formula, space group, system, functional, remark, lattice parameter c [Å], mean nearest-neighbour distance [Å], shortest Mo–neighbor distance in the first coordination shell [Å], out-of-plane strain ε_⊥ for the (001) orientation [%]
ordered W₀.₅Mo₀.₅O₃, P4mm, -1% biaxial strain in the (001) plane, r2SCAN meta-GGA, doubtful, 4.062, 1.802, 1.704, 1.216